MgCd2WO6 (space group C2) / r2SCANh / V/N: 12.9 Å^3/atom
PtSeS (space group P3m1) / HSE / computed Eg (direct): 1.15 eV
GaVO3 (space group R-3) / r²SCAN / largest atomic magnetic moment: 1.52 Bohr magnetons / saturation magnetization: 0.47 T / energy of the lowest non-ferromagnetic order relative to the ferromagnetic state: 0.6 meV per magnetic atom
K2BiFeO6 (space group Fm-3m) / r²SCAN / largest atomic magnetic moment: 2.63 Bohr magnetons / saturation magnetization: 0.37 T / modulus of the electron spin polarization P(EF): 68 % / energy of the lowest non-ferromagnetic order relative to the ferromagnetic state: 6.9 meV per magnetic atom
Hf5RhGe3 (space group P63/mcm) / r²SCAN / V/N: 18.4 Å^3/atom
AcAuSn (space group F-43m) / r2SCAN+rVV10 / heat of formation: -0.87 eV per atom
K2B2S3O13 (space group P1) / HSE / computed Eg (direct): 7.61 eV
CrMoO4 (space group Pnc2) / r²SCAN / largest atomic magnetic moment: 2.43 Bohr magnetons / saturation magnetization: 0.74 T / modulus of the electron spin polarization P(EF): 100 % / energy of the lowest non-ferromagnetic order relative to the ferromagnetic state: 13.4 meV per magnetic atom
BaSmFe2O5 (space group P4/mmm) / HSE / calculated density: 6.82 g cm⁻³ / energy relative to competing phases: 11 meV/atom
Zr3Ta3Si2B2 (space group Pm) / GGA-PBE / V/N: 15.5 Å^3/atom
Ca3Tm2S5 (space group R-3m) / GGA-PBE / calculated density: 4.74 g cm⁻³ / energy relative to competing phases: 10 meV/atom / D(EF): 0.26 per eV per atom
RbNbF6 (space group R3m) / GGA-PBE / net magnetization: 0.00 μB/atom
LiFe6Ge6 (space group P6/mmm) / GGA-PBE / heat of formation: -0.20 eV per atom
Rb2MnPdCl6 (space group P4/mmm) / r2SCAN+U+rVV10 / net magnetization: 0.00 μB/atom
Al(OH)3 (space group R3c), non-spin-polarized / r2SCAN+rVV10 / heat of formation: -1.90 eV per atom; vs lab value: Al2O3(H2O)3 (hydrargillite (gibbsite), P21/c): formation enthalpy -2567.7 kJ/mol, or -1.9009 eV/atom (298 K)
Pb2TeBr2 (space group R-3m) / rev-vdW-DF2 / heat of formation: -0.68 eV per atom
ZrCoGe (space group P4/nmm) / r²SCAN / bulk modulus B: 129 GPa
ScVCrSn (space group F-43m) / r2SCAN+rVV10 / largest atomic magnetic moment: 3.60 Bohr magnetons / saturation magnetization: 0.00 T / energy of the lowest non-ferromagnetic order relative to the ferromagnetic state: -572.7 meV per magnetic atom
CeYCo6B4 (space group P6/mmm) / r²SCAN / heat of formation: -0.39 eV per atom
Li4PtCdGe2 (space group R3m) / r²SCAN / calculated density: 6.67 g cm⁻³ / energy relative to competing phases: 21 meV/atom
CuMnO3 (space group P-1) / GGA-PBE / largest atomic magnetic moment: 2.24 Bohr magnetons / saturation magnetization: 0.47 T / modulus of the electron spin polarization P(EF): 100 % / energy of the lowest non-ferromagnetic order relative to the ferromagnetic state: 66 meV per magnetic atom
Y2MgS4 (space group Cmc21) / r²SCAN / calculated density: 3.63 g cm⁻³ / energy relative to competing phases: 24 meV/atom / cohesive energy: 5.28 eV per atom; vs lab value: density 3.63 g/cm³ (MnY2S4 type, X-ray)
Ba2CrRuO6 (space group P63mc), transition: Curie / r2SCAN linear response, Monte Carlo / Curie temperature from linear-response exchange parameters: 604 K
tetragonal RbO2 / GGA-PBE / largest atomic magnetic moment: 0.32 Bohr magnetons / saturation magnetization: 0.19 T / modulus of the electron spin polarization P(EF): 100 % / energy of the lowest non-ferromagnetic order relative to the ferromagnetic state: 17 meV per magnetic atom
Mn2VWO6 (space group P1) / r2SCAN+U / V/N: 11.3 Å^3/atom
Cs3CrF5 (space group P4/mbm), transition: Curie / r2SCAN+U fit to orders, mean field / Curie temperature TC in the mean-field approximation (energy-mapping method): 100 K
Rb3AuPb4 (space group Pmmn) / HSE / computed bandgap: 0.67 eV
Be2B3 (space group R-3m) / GGA-PBE / heat of formation: -0.02 eV per atom
PbAuSiTe3 (space group C2/m) / rev-vdW-DF2 / heat of formation: -0.07 eV per atom
SrCa2PbO (space group Pmma) / r²SCAN / calculated density: 5.34 g cm⁻³ / energy relative to competing phases: 27 meV/atom / cohesive energy: 4.04 eV per atom / D(EF): 0.00 per eV per atom
Ca3Pt11B4 (space group P6/mmm), no spin / r²SCAN / heat of formation: -0.70 eV per atom
Li2TaSbO6 (space group R3) / r²SCAN / calculated density: 6.60 g cm⁻³ / energy relative to competing phases: 9 meV/atom / cohesive energy: 5.46 eV per atom